At the PET-MAD-S 1.6 (machine-learned potential) level, In₂Se₅ (I4/m) (remark: without LO-TO splitting) shows a highest zone-center phonon of 238 cm⁻¹.
According to r2SCAN meta-GGA, MgZnS₂ (Pnma) has a volume of 20.0 Å³ per atom.
According to TASK, a neutral missing hydrogen atom (site 2 of 2) in beta-silyl rubidium (30-atom cell) has a net spin moment of the cell of 0.998 μB and a largest spin moment on one atom of 0.208 μB.
According to DFT (PBEsol), the Rh₃In(1 0 0) surface (Pmmn) (9.0 Å film) has a surface energy of 1.70 J/m².
According to r²SCAN+D3(BJ)-ATM+SOC, Hf₁₂Ta₈Ga₁₁Ge (Amm2) has a density of states within about 0.4 eV of the Fermi level of 0.459 states/eV per atom.
At the DFT (PBEsol) level, a neutral missing arsenic atom (8-fold site) in KBe₄As₃ (P4/mmm) (32-atom cell, from the pure elements) (remark: doubtful) shows a formation energy of 2.79 eV.
At the r²SCAN+rVV10 level, a neutral Fe vacancy (site 2 of 3) in Mn2Fe3Ga3 (Pmmm) (32-atom cell, from the pure elements) shows a formation energy of 1.40 eV.
According to r2SCAN meta-GGA, the LaIr₂GeSi(1 0 0) surface (I4mm) (4.1 Å film) has a surface energy of 1.70 J/m².
At the HSE06 hybrid DFT level, tin at the indium position (next to 4 As) in In₄AlN₂As₃ (Cm) (1 in 12) shows a substitution energy of 0.29 eV.
According to r2SCAN meta-GGA, Ga substituting for Zn in stannite Cu2ZnSiS4 (I-42m) (1 in 4) has a lattice constant a of 5.286 Å, a lattice constant c of 10.37 Å, a mean distance from the doped site to its 4 nearest neighbours of 2.439 Å and a change in volume per atom of 1.209 %.
At the DD-PBE0 level, a neutral Cu interstitial in FrRuF6 (R-3m) (24-atom cell) shows a calculated widest gap near the Fermi level of 4.903 eV, a calculated gap between filled and empty levels of 4.903 eV, a net spin moment of the cell of 8 μB and a largest spin moment on one atom of 2.011 μB.
At the r2SCAN meta-GGA level, the (001) surface of PtAu8 (I4/mmm) (4.1 Å film) shows a calculated band gap of 0.00 eV.